Compound, Space group, System, expt., Functional, Remark, net spin moment [μB/atom]
RhNi3, #221, -, -, r2SCAN+SOC, -, 0.9
PdFe3O, #221, -, -, MS-PBEl, -, 1.7
Li7Ni, #225, fixed NiAg7 cell, -, r²SCAN, -, 0.0
MoBr3, #167, -, -, PBE0, not the ground state, 0.8
Pd5NiV2, #139, -, -, PBEsol, -, 0.3
V2Se3Te, P-6m2, -, -, HSE06+D3(BJ), -, 0.4
IrRb4O4, #12, fixed Cs4IrO4 cell, -, PBEsol, -, 0.3
AlPd2Fe2, #166, fixed Fe2Co2Al cell, -, PBEsol, -, 0.9
CoTi2, #139, -, -, WC, -, 0.1
GaNi8, #139, -, -, r²SCAN, -, 0.5
Fe2Co3Sn, P-3m1, on the lattice of Fe2Co3Ge, -, r²SCAN, -, 1.8
L10 PtNi, -, -, "PtNi (disordered, Fm-3m): saturation moment per atom = 0.25 μB (disordered, vibrating sample magnetometer)", r2SCAN+SOC, -, 0.6
MoNa2OF5, #107, -, -, PBEsol, -, 0.1
NiCoLa2O6, #148, [11-20]–[1-100] shear strain: +2.4%, -, mBEEF, -, 0.3
Ga2MnSe4, #121, -, -, MGGAC, -, 0.0
FeNO2F6, #65, under 6 GPa, -, r2SCAN+D3(BJ), -, 0.3